Simulation summary

When a slab model of the orthorhombic Pca21 Hf0.5Zr0.5O2 (011) surface (free-standing, 8 cation layers) (polar axis c, Hf and Zr in alternate planes, with 3 H2O taken up on each face per 37 Å² cell) is calculated with r2SCAN+rVV10 (remark: not checked against measurements), the out-of-plane distance between metal-ion layers 7 and 8, numbered from the positively poled face is 1.820 Å.
We ran r2SCAN+rVV10 on a slab model of the orthorhombic Pca21 HfO2 (011) surface (free-standing, 8 cation layers) (polar axis c, with 1 × (O replaced by 2 F) on each face per 37 Å² cell) (remark: not checked against measurements; it may have no barrier to the lower form; only metastable) and found that its out-of-plane distance between metal-ion layers 7 and 8, numbered from the positively poled face is 1.399 Å.
When a free-standing (011) film of 8 cation layers cut from polar orthorhombic (Pca21) ZrO2 (polar axis c, with 2 H2O taken up on each face per 38 Å² cell) is calculated with r2SCAN+rVV10 (remark: not checked against measurements; it may have no barrier to the lower form; only metastable), the out-of-plane distance between metal-ion layers 7 and 8, numbered from the positively poled face is 1.637 Å.